{"compound": "trigonal ordered ZnS0.25Se0.25Te0.5", "space_group": "P3m1", "method": "DFT-PBE", "hole mass (harmonic mean over directions) [m_e]": 0.245}
{"compound": "trigonal Ga3AsSb2", "space_group": "P3m1", "system": "+1% (0001) biaxial strain", "method": "PBE+D3", "energy relative to the unstrained cell [meV/atom]": 1.785, "mean in-plane stress, positive in tension [GPa]": 1.092}
{"compound": "Ba2FeNbO6", "space_group": "P4/mmm", "method": "DFT-PBEsol", "remark": "not the ground state", "density of states within about 0.2 eV of the Fermi level [states/eV per atom]": 0.258, "spin polarisation near the Fermi level [%]": -41.26, "shear modulus (Hill average) [GPa]": 88.68, "Young's modulus (Hill average) [GPa]": 219.3, "elastic constant C11 [GPa]": 309.5, "elastic constant C12 [GPa]": 92.16}
{"compound": "monoclinic V3Bi3N8", "space_group": "Pm", "system": "-0.8% [100] uniaxial strain", "method": "DFT-PBE", "computed smallest direct gap [eV]": 0.756}